First-principles data

According to DFT (r2SCAN), RhCo₄ in C2/m, no. 12 has a density of states within about 0.4 eV of the Fermi energy of 0.867 states/eV per atom, a spin polarization ratio near the Fermi energy of -67.11 % and a largest on-site spin moment of 1.943 μB.